| formula | functional | shortest adsorbate-to-substrate Si–Ir bond distance [Å] | adsorbate F–Si bond length [Å] |
|---|---|---|---|
| SiF adsorbed on the Ir (211) facet | rev-vdW-DF2 | 2.41 | 1.60 |